At the r²SCAN level, P on Si's site near Si on Ti's site in TiSi (space group Pnma, No. 62) shows a P offset from the closest perfect-lattice Si site of 0.03 Å.